Computed values

crystal & symmetry & case & theory & remark & result \\
\hline
AlB$_3$P$_2$Sb$_2$ & P3m1 & - & r2SCAN & - & atomic volume 17 A^3/atom \\
Cl$_6$Cs$_2$MgSn & Fm-3m & - & HSE06 & - & a-axis length 10.68 Å; ρ 3.386 g/cc; mean distance to the closest neighbouring atom 2.803 Å \\
PdPtSn$_4$ & P4/mmm & - & r2SCAN & - & average DOS within approximately ±0.2 eV of the Fermi level 0.326 states/eV per atom \\
Nb$_2$O$_8$SnSr & C2/m & - & HSE12s & - & atomic volume 16 A^3/atom \\
Sn2AsSe & R-3m & - & LDA & - & ΔE$_f$ -0.2 eV atom⁻¹ \\
L12 Ir$_3$V & - & uniaxially strained by +3% along [001] & MGGAC & - & calculated band gap E$_g$ 0.0 eV \\
CeCuOSe & P4/nmm & - & HSE06 & - & largest atomic spin magnetic moment 0.923 μB \\
CdPb$_4$S$_3$Se$_2$ & R3m & - & HSE06 & - & calculated E$_g$^dir 0.969 eV \\
AgZn2AlTe4 & I-42m & - & PET-OMat-S (machine-learned potential) & - & lowest Γ-point phonon frequency excluding acoustic modes (imaginary reported as negative) 38.37 cm^-1; average lattice thermal conductivity at room temperature 3.536 W m-1 K-1; lattice thermal conductivity perpendicular to the c axis at room temperature 3.635 W m-1 K-1; lattice thermal conductivity κ$_L$ along c at room temperature 3.338 W m-1 K-1; directionally averaged lattice thermal conductivity at room temperature without isotope scattering 3.574 W m-1 K-1 \\
Al$_2$GaIr$_2$Ti$_3$Zn & Amm2 & - & HSE06 & - & atomic volume 15 A^3/atom \\
CsS$_3$Si & P-1 & - & PET-OMat-S+D3(BJ) (machine-learned potential) & - & Voigt–Reuss–Hill shear modulus 12.73 GPa; Hill-averaged Young's modulus 32.93 GPa; Poisson's ratio from the Hill-averaged bulk and shear moduli 0.293; v$_L$ (polycrystal) 3.745 km/s; transverse elastic wave velocity in the polycrystal 2.026 km/s; elastic Debye temperature θ$_D$ 222.9 K \\
Y2AgAuTe & Amm2 & - & MACE-MPA-0 (machine-learned potential) & - & highest phonon frequency at q = 0 for the cell used in the calculation 188.9 cm^-1; energy relative to the composition-weighted average of Y$_2$Ag$_2$Te and Y$_2$Au$_2$Te in their P-6m2 forms -14.09 meV per atom \\
Ga$_2$LuN$_3$ & Imm2 & - & SevenNet-0+D3(BJ) (machine-learned potential) & without LO-TO splitting & highest Γ-point phonon frequency 610 cm^-1 \\
Sc2Te3 & R-3c & - & LDA & - & bulk modulus K 56 GPa \\
Nb2GaAl3 & R-3m & on the lattice of Hf2GaAl3 & PET-MAD-S 1.6 (machine-learned potential) & without LO-TO splitting & highest Γ-point phonon frequency 493 cm^-1 \\
Zn2SeTe & P3m1 & - & HLE17 & - & electron band mass 0.16 m0 \\